First-principles data

Nb(100) on top of Ag2ZnSnS4(001); r2SCAN+rVV10; shortest distance across: 2.48 Å; interface dipole: -1.19 eV
Pnnm CuSe2(010) on P42/mnm SnO2(101); r2SCAN+rVV10; shortest distance across: 1.83 Å; interface dipole: -0.821 eV
RuO2(100) on top of Co2MnSi(110); r2SCAN+rVV10; shortest distance across: 1.71 Å; contact potential: 0.985 eV
IrSb3(110) on top of Si(110); r2SCAN+rVV10; shortest distance across: 2.28 Å
Fm-3m LaMg3(100) on P63/mmc BN(0001), fit 2; r2SCAN+rVV10; shortest distance across: 3.39 Å; interface dipole: 1.00 eV
In(110) on top of BaS(100); r2SCAN+rVV10; shortest distance across: 2.66 Å; interface dipole: 1.38 eV
ZrIr3(100) on top of BaCO3(101); r2SCAN+rVV10; shortest distance across: 2.28 Å; interface dipole: 2.30 eV
C2/m Nb2Se(001) on R-3m RbSmS2(0001); r2SCAN+rVV10; shortest distance across: 3.28 Å; interface dipole: 1.65 eV
Fm-3m Au(100) on Pbam PbZrO3(001); r2SCAN+rVV10; shortest distance across: 2.28 Å; interface dipole: 1.30 eV
Fm-3m Ag(100) on I4mm BaSrTi2O6(110) [perovskite (100)]; r2SCAN+rVV10; shortest distance across: 2.40 Å; interface dipole: 0.159 eV
LuIr2(111) on top of CaIn2P2(0001); r2SCAN+rVV10; shortest distance across: 2.58 Å; interface dipole: -0.429 eV
Au(111) on top of rhombohedral Al2O3(01-12); r2SCAN+rVV10; shortest distance across: 2.42 Å; interface dipole: 0.751 eV